DFT results

Q: What does PBEsol on HSE06 geometries give for Nb on Al's site in alpha-Al2O3 [R-3c] (charge +1, spin 1/2, about C1 symmetry, nucleus: O with 3 Al at 1.86 to 2.03 Å and 1 Nb at 2.09 Å, 2.09 Å from the atom with the most spin)?
A: The ¹⁷O A_iso is -2.95 MHz, the anisotropic part b of the ¹⁷O hyperfine interaction (A∥ = a_iso + 2b) is -4.72 MHz, the oxygen-17 quadrupole coupling constant (QCC) is 2.62 MHz and the N↑ − N↓ in the atom's Voronoi cell is 0.042 electrons.

Task: estimate the HSE06 result for the complex formed by a carbon substitutional on silicon and a zirconium substitutional on silicon in alpha-quartz SiO₂ [No. 154] (charge +1, spin 1/2, about C1 symmetry, nucleus: O with 2 Si at 1.60 to 1.63 Å, 2.52 Å from the atom with the most spin).
Answer: ¹⁷O A_iso -2.97 MHz, anisotropic part b of the ¹⁷O hyperfine interaction (A∥ = a_iso + 2b) -11.6 MHz, oxygen-17 quadrupole coupling constant (QCC) -4.99 MHz, ηQ 0.50, N↑ − N↓ in the atom's Voronoi cell 0.060 electrons and s-projected spin magnetization within the atom's PAW sphere 0.001 electrons

Task: estimate the DD-PBE0 on HSE06 geometries result for the complex formed by a sulfur substitutional on oxygen and copper in an interstitial position in monoclinic HfO₂ [No. 14] (charge 0, spin 1/2, on the O site with 3 Hf at a mean 2.08 Å, about C1 symmetry, nucleus: O with 4 Hf at 2.10 to 2.26 Å and 1 Cu at 2.31 Å, 2.31 Å from the atom with the most spin) (remark: this charge is never the stable one).
Answer: ¹⁷O A_iso -54.6 MHz, anisotropic part b of the ¹⁷O hyperfine interaction (A∥ = a_iso + 2b) -10.6 MHz, oxygen-17 quadrupole coupling constant (QCC) 1.33 MHz and N↑ − N↓ in the atom's Voronoi cell 0.080 electrons

Q: What does PBEsol on HSE06 geometries give for a chromium substitutional on germanium in rutile GeO₂ [No. 136] (charge -1, spin 3/2, about D2h symmetry, nucleus: O with 2 Ge at 1.84 to 1.86 Å and 1 Cr at 1.94 Å, 1.94 Å from the atom with the most spin, mean of 4 alike)?
A: The ¹⁷O A_iso is 3.22 MHz, the anisotropic part b of the ¹⁷O hyperfine interaction (A∥ = a_iso + 2b) is -1.81 MHz, the oxygen-17 quadrupole coupling constant (QCC) is 6.78 MHz and the N↑ − N↓ in the atom's Voronoi cell is 0.036 electrons.

Q: What does HSE06 give for the complex formed by a tantalum substitutional on hafnium and a native oxygen interstitial in ZrHfO₄ [No. 7] (polar orthorhombic phase, Hf and Zr in alternate (001) planes, charge -2, spin 1/2, about C1 symmetry, nucleus: O with 2 Zr at 2.01 to 2.17 Å and 1 Ta at 2.10 Å, 2.1 Å from the atom with the most spin)?
A: The ¹⁷O A_iso is 1.16 MHz, the anisotropic part b of the ¹⁷O hyperfine interaction (A∥ = a_iso + 2b) is -4.54 MHz, the oxygen-17 quadrupole coupling constant (QCC) is 2.53 MHz, the ηQ is 0.49, the N↑ − N↓ in the atom's Voronoi cell is 0.043 electrons and the integrated p spin density inside the atomic PAW sphere is 0.009 electrons.

Task: estimate the PBEsol on HSE06 geometries result for a cadmium substitutional on tin in rutile SnO₂ [No. 136] (charge +1, spin 3/2, about C1 symmetry, nucleus: O with 2 Sn at 2.12 to 2.13 Å and 1 Cd at 2.31 Å, with the most spin, mean of 2 alike) (remark: another electronic state than HSE06's).
Answer: ¹⁷O A_iso -6.86 MHz, anisotropic part b of the ¹⁷O hyperfine interaction (A∥ = a_iso + 2b) -8.33 MHz, oxygen-17 quadrupole coupling constant (QCC) 5.02 MHz and N↑ − N↓ in the atom's Voronoi cell 0.464 electrons

Task: estimate the r2SCAN on HSE06 geometries result for Co on Zr's site in monoclinic ZrO2 [P21/c] (charge +1, spin 2, about C1 symmetry, nucleus: O with 1 Co at 1.94 Å and 3 Zr at 2.23 to 2.35 Å, 1.94 Å from the atom with the most spin) (remark: a lower, rearranged state exists; the ground state is unsure; in a test radical the isotropic part was over 25% off the all-electron value).
Answer: ¹⁷O A_iso -4.74 MHz and anisotropic part b of the ¹⁷O hyperfine interaction (A∥ = a_iso + 2b) 1.32 MHz

Task: estimate the HSE06 result for Se on O's site in beta-Ga2O3 [C2/m] (charge +1, spin 1/2, on the O site with 3 Ga at a mean 1.91 Å, about C1 symmetry, nucleus: O with 3 Ga at 1.88 to 2.03 Å, 2.56 Å from the atom with the most spin) (remark: this charge is never the stable one).
Answer: ¹⁷O A_iso -79.5 MHz, anisotropic part b of the ¹⁷O hyperfine interaction (A∥ = a_iso + 2b) -35.4 MHz, oxygen-17 quadrupole coupling constant (QCC) 3.94 MHz, ηQ 0.49, N↑ − N↓ in the atom's Voronoi cell 0.215 electrons and s-projected spin magnetization within the atom's PAW sphere 0.011 electrons

Task: estimate the DD-PBE0 on HSE06 geometries result for an antimony substitutional on hafnium in hafnon (HfSiO₄) (charge 0, spin 1/2, about D2d symmetry, nucleus: O with 1 Si at 1.62 Å and 2 Hf at 2.11 to 2.27 Å, 4.54 Å from the atom with the most spin, mean of 4 alike) (remark: this charge is never the stable one).
Answer: ¹⁷O A_iso -7.04 MHz, anisotropic part b of the ¹⁷O hyperfine interaction (A∥ = a_iso + 2b) -1.81 MHz and N↑ − N↓ in the atom's Voronoi cell 0.010 electrons

Task: estimate the HSE06 result for vanadium (V, which isn't a vacancy) on Si's site in Si2N2O [Cmc21] (charge -2, spin 3/2, about C1 symmetry, nucleus: O with 1 Si at 1.57 Å and 1 V at 1.92 Å, 1.92 Å from the atom with the most spin).
Answer: ¹⁷O A_iso 3.46 MHz, anisotropic part b of the ¹⁷O hyperfine interaction (A∥ = a_iso + 2b) -1.22 MHz, oxygen-17 quadrupole coupling constant (QCC) -2.64 MHz, ηQ 0.39, N↑ − N↓ in the atom's Voronoi cell 0.054 electrons and s-projected spin magnetization within the atom's PAW sphere -0.001 electrons

Q: What does r2SCAN on HSE06 geometries give for a palladium substitutional on titanium in antiferrodistortive TiSrO₃ (charge -1, spin 1/2, about C1 symmetry, nucleus: O with 1 Ti at 1.82 Å, 1 Pd at 2.13 Å and 3 Sr at 2.56 to 2.76 Å, 2.13 Å from the atom with the most spin, mean of 2 alike) (remark: some of the distortion may be the host's own; in a test radical the isotropic part was over 25% off the all-electron value)?
A: The ¹⁷O A_iso is -104 MHz and the anisotropic part b of the ¹⁷O hyperfine interaction (A∥ = a_iso + 2b) is -18.3 MHz.

Q: What does DD-PBE0 on HSE06 geometries give for the complex formed by a germanium substitutional on lanthanum and a vacancy on the oxygen sublattice in hexagonal La₂O₃ (charge 0, spin 1/2, on the O site with 4 La at a mean 2.39 Å, about Cs symmetry, nucleus: O with 5 La at 2.40 to 2.85 Å, 3.19 Å from the atom with the most spin) (remark: this charge is never the stable one)?
A: The ¹⁷O A_iso is -14.3 MHz, the anisotropic part b of the ¹⁷O hyperfine interaction (A∥ = a_iso + 2b) is -3.28 MHz, the oxygen-17 quadrupole coupling constant (QCC) is 1.35 MHz and the N↑ − N↓ in the atom's Voronoi cell is 0.034 electrons.

Q: What does DD-PBE0 on HSE06 geometries give for Co on Ti's site in anatase TiO2 [I41/amd] (charge +2, spin 3/2, about C1 symmetry, nucleus: O with 1 Co at 1.78 Å and 2 Ti at 2.20 to 2.38 Å, 1.78 Å from the atom with the most spin) (remark: a lower, rearranged state exists)?
A: The ¹⁷O A_iso is -17.2 MHz, the anisotropic part b of the ¹⁷O hyperfine interaction (A∥ = a_iso + 2b) is -36.3 MHz, the oxygen-17 quadrupole coupling constant (QCC) is -9.36 MHz and the N↑ − N↓ in the atom's Voronoi cell is 0.823 electrons.